Computed values

When LaCu2In2 (C2/m) is calculated with PBEsol, the V/N is 21 Å^3/atom.

We ran r2SCAN+rVV10 on Al4InSb5 (Imm2) and found that its V/N is 30 Å^3/atom.

When Hf6In2N (Fm-3m) is calculated with r²SCAN, the V/N is 19 Å^3/atom.

When anti-Ruddlesden–Popper As2Ca4O (ISPIN = 1) is calculated with r²SCAN, the V/N is 23 Å^3/atom.